First-principles data

Task: estimate the PBE result for the neutral Va_V defect in VTaO4 [No. 65] (periodic cell with 24 atoms).
Answer: density of states N(E) averaged over approximately EF ± 0.4 eV 0.258 states/eV per atom, spin polarization ratio near the Fermi energy 94.94 %, net magnetic moment of the simulation cell (spin only) 2.999 μ_B and largest single-site spin moment (m_max) 1.407 μ_B

Task: estimate the PBEsol result for a neutral N interstitial in WV6N7 [R-3] (28-atom cell).
Answer: density of states N(E) averaged over approximately EF ± 0.4 eV 0.515 states/eV per atom